Crystal	System	Method	Remark	Ga 1s XPS binding energy shift (initial-state approximation) referenced to the mean of all Ga sites in the defect-free film [eV]	Initial-state Ga 1s core-level shift (CLS) from the same atom's binding energy in the pristine structure [eV]
a-InGaZnO₄ (low density, 5.24 g/cc)	Ga atom (bonded to 4 O; 3.58 Å from the defect) at an O vacancy holding two H (charge +2; as one H on metal and a hydroxyl; the missing O was bonded to 2 In and 1 Ga; nearest metals Ga at 1.8 Å, In at 2.3 Å, In at 2.4 Å, Ga at 3.2 Å and In at 3.4 Å)	r²SCAN	not checked against measurements; a learned potential made the glass; without the cell's charged background, about 0.2 eV higher per unit of positive charge; with the core hole its sign may differ	0.39	-0.05
a-In–Ga–Zn–O with cation ratio In:Ga:Zn = 1:4:1	Ga atom (bonded to 4 O; 2.42 Å from the defect) at an O vacancy holding two H (charge +2; as one H on metal and a hydroxyl; the missing O was bonded to 1 In and 2 Ga; nearest metals Ga at 1.6 Å, Ga at 2.0 Å, In at 2.6 Å, Ga at 3.2 Å and Ga at 3.3 Å)	r²SCAN	not checked against measurements; a learned potential made the glass; without the cell's charged background, about 0.2 eV higher per unit of positive charge; with the core hole its sign may differ	-0.07	0.24
amorphous In-Ga-Zn oxide (In:Ga:Zn = 2:1:1)	Ga atom (bonded to 5 O; 3.30 Å from the defect) at interstitial H (charge +1; as a hydroxyl; nearest metals In at 2.5 Å, Ga at 2.7 Å, In at 2.7 Å, In at 2.8 Å and In at 3.1 Å)	r²SCAN	not checked against measurements; a learned potential made the glass; without the cell's charged background, about 0.2 eV higher per unit of positive charge; with the core hole its sign may differ	0.18	0.08
amorphous Ga2O3	Ga atom (bonded to 4 O; 3.20 Å from the defect) at interstitial H (charge -1; as H on metal; nearest metals Ga at 1.6 Å, Ga at 2.0 Å, Ga at 2.7 Å, Ga at 2.8 Å and Ga at 3.2 Å)	r²SCAN	not checked against measurements; a learned potential made the glass; usually not the lowest form at this charge; without the cell's charged background, about 0.2 eV higher per unit of positive charge; with the core hole its sign may differ	0.07	0.04
a-In–Ga–Zn–O with cation ratio In:Ga:Zn = 1:1:2	Ga atom (bonded to 4 O; 2.65 Å from the defect) at an O vacancy (charge 0; the missing O was bonded to 1 In, 1 Ga and 2 Zn; nearest metals In at 1.5 Å, Zn at 2.2 Å, Zn at 2.3 Å, Ga at 2.7 Å and Zn at 3.5 Å)	r²SCAN	not checked against measurements; a learned potential made the glass; with the core hole its sign may differ	0.18	-0.20
a-In–Ga–Zn–O with cation ratio In:Ga:Zn = 1:1:4	Ga atom (neighbours O at 1.80, 1.82 and 1.84 Å; H at 1.71 Å; nearest metal Zn at 2.89 Å; 1.71 Å from the defect) at an O vacancy holding one H (charge +1; as H on metal; the missing O was bonded to 1 Ga and 2 Zn; nearest metals Zn at 1.9 Å, Ga at 1.9 Å, Zn at 2.3 Å, Zn at 3.5 Å and In at 3.6 Å)	r²SCAN	not checked against measurements; a learned potential made the glass; without the cell's charged background, about 0.2 eV higher per unit of positive charge; with the core hole its sign may differ	0.24	0.77
a-In–Ga–Zn–O with cation ratio In:Ga:Zn = 1:3:2	Ga atom (bonded to 4 O; 3.42 Å from the defect) at an O vacancy (charge 0; the missing O was bonded to 1 In, 1 Ga and 2 Zn; nearest metals Ga at 1.4 Å, Zn at 1.4 Å, In at 2.5 Å, Zn at 2.7 Å and Zn at 3.4 Å)	r²SCAN	not checked against measurements; a learned potential made the glass; with the core hole its sign may differ	0.10	-0.09
amorphous indium gallium oxide with an atomic In:Ga ratio of 1:5	Ga atom (bonded to 4 O; 3.69 Å from the defect) at an O vacancy holding two H (charge 0; as two H on metals; the missing O was bonded to 1 In and 3 Ga; nearest metals Ga at 2.1 Å, Ga at 2.1 Å, In at 2.3 Å, Ga at 2.8 Å and In at 3.5 Å)	r²SCAN	not checked against measurements; a learned potential made the glass; with the core hole its sign may differ	0.01	-0.16
amorphous indium gallium oxide with an atomic In:Ga ratio of 1:1	Ga atom (bonded to 5 O; to 4 O without the defect; 3.70 Å from the defect) at an O vacancy (charge +2; the missing O was bonded to 2 In and 1 Ga; nearest metals In at 2.1 Å, In at 2.4 Å, Ga at 2.6 Å, Ga at 3.6 Å and In at 3.7 Å)	r²SCAN	not checked against measurements; a learned potential made the glass; includes a lasting rearrangement of the glass; without the cell's charged background, about 0.2 eV higher per unit of positive charge; with the core hole its sign may differ	0.26	0.19